Q: What does WC give for Na₂Ag₂Cl₃Br (space group P4/mmm)?
A: The hole effective mass mh* harmonically averaged over directions is 0.573 m_e.

Q: What does DFT-HSE06 give for LaInOTe2 (space group Aem2)?
A: The hole effective mass mh* harmonically averaged over directions is 0.450 m_e.

Task: estimate the vdW-DF2 result for BaMg₃O₄ (space group Pm-3m) (remark: doubtful: the gap is so narrow that the bands may be inverted).
Answer: hole effective mass mh* harmonically averaged over directions 0.592 m_e

Task: estimate the DFT (LDA) result for Sr₃Ta₂O₈ (space group R-3m) (remark: doubtful).
Answer: hole effective mass mh* harmonically averaged over directions 2.136 m_e

Q: What does DFT-PBEsol give for Rb2YSbTe4 (space group P2/m) (remark: doubtful)?
A: The hole effective mass mh* harmonically averaged over directions is 0.385 m_e.

Q: What does DFT-r2SCAN give for Al₃As₂Sb (space group Cmc2₁)?
A: The hole effective mass mh* harmonically averaged over directions is 0.306 m_e.

Q: What does SCAN give for sphalerite-type cadmium(II) selenide?
A: The hole effective mass mh* harmonically averaged over directions is 0.213 m_e.
When CdSe (P63mc) is measured, the hole mass is 0.6 m_e (density-of-states).

Task: estimate the optB88-vdW result for ZnLuGaSe2STe (space group P1) (remark: doubtful).
Answer: hole effective mass mh* harmonically averaged over directions 0.514 m_e

Q: What does DFT-r2SCAN give for ZnGa₂ZrN₄ (space group I-4) (remark: doubtful)?
A: The hole effective mass mh* harmonically averaged over directions is 1.069 m_e.

Q: What does optB88-vdW give for K₂H₂SSe (space group Pm)?
A: The hole effective mass mh* harmonically averaged over directions is 0.909 m_e.

Q: What does DFT-r2SCAN give for GaMoO4F (space group P4/nmm)?
A: The hole effective mass mh* harmonically averaged over directions is 2.314 m_e.

Task: estimate the rVV10 result for BaS₂O₆ (space group R3).
Answer: hole effective mass mh* harmonically averaged over directions 1.780 m_e, Voigt–Reuss–Hill shear modulus 4.49 GPa, E_Hill 11.11 GPa, elastic stiffness coefficient c11 22.63 GPa and elastic stiffness coefficient c12 16.85 GPa

Task: estimate the r²SCAN+SOC result for Ca₄PSbBr₂ (space group P2/m).
Answer: hole effective mass mh* harmonically averaged over directions 0.544 m_e

Task: estimate the optB88-vdW result for HgAl4As4Se (space group R3m).
Answer: hole effective mass mh* harmonically averaged over directions 0.253 m_e

Q: What does DFT-PBEsol give for RbFeF₆ (space group R-3m) (remark: doubtful)?
A: The hole effective mass mh* harmonically averaged over directions is 4.448 m_e.

Task: estimate the DFT-r2SCAN result for LuInF₄ (space group C2/c).
Answer: hole effective mass mh* harmonically averaged over directions 1.141 m_e